Simulation summary

LDA run on orthorhombic La-Rh-Au compound La2Rh2Au in Cmmm, No. 65, compare: elements finished: V_LDA = 21.51 Å³/atom, LDA formation energy = -0.695 eV atom⁻¹
PBEsol+DMFT at 600 K with a fixed double counting, paramagnetic run on Fe6AlGe in P4/mmm, double counting: fixed, bands: pbesol, kelvin: 600 finished: band gap of the paramagnetic state from DMFT = 0.0 eV, largest screened local moment along one axis from paramagnetic DMFT = 2.26 μB, largest DMFT instantaneous on-site magnetic moment (z component) = 2.57 μB
r2SCAN run on ScAu2In in Fm-3m, (111) surface finished: specific surface energy = 1.07 J/m2
AFQMC on cohesion (with the RPA's size correction) run on tetragonal SnSiO4 in I-4, No. 82 finished: AFQMC cohesive energy = 5.429 eV atom⁻¹, correlation share of E_coh = 36 %